DFT results

1. V4InGaC2 (space group P-6m2), 3 + 3 superlattice: DFT (r2SCAN) formation energy -0.53 eV/atom